Calculated properties

formula  symmetry  system  functional  result
WNi8  #139  +1.2% uniaxial deformation along [100]  optB88-vdW  N(E) within ~0.2 eV of E_F 1.186 states/eV per atom
Hf2VS2Se4  #164  -  rVV10  N(E) within ~0.2 eV of E_F 0.260 states/eV per atom; spin polarization around the Fermi energy 77.12 %; shear modulus (VRH average) 22.58 GPa; VRH Young's modulus 56.68 GPa; stiffness matrix element C11 111.2 GPa; stiffness matrix element C12 31.50 GPa
CrRh4NiGa2  #123  -  WC  N(E) within ~0.2 eV of E_F 0.988 states/eV per atom; spin polarization around the Fermi energy -23.26 %; largest local spin magnetic moment μ_spin 2.237 μ_B
HfZr4Zn5  P4/mmm  -  DFT (PBEsol)  N(E) within ~0.2 eV of E_F 0.274 states/eV per atom; shear modulus (VRH average) 51.30 GPa; VRH Young's modulus 134.8 GPa; stiffness matrix element C11 155.8 GPa; stiffness matrix element C12 101.8 GPa; stiffness matrix element C13 103.1 GPa